Computed values

wurtzite GaN (P63mc), interstitial As atom (As_i), charge +3 by HSE06 hybrid DFT => 4th shortest As–N interatomic distance 2.57 Å, As–N stretching force constant for the 4th nearest N atom 0.2 eV/Å²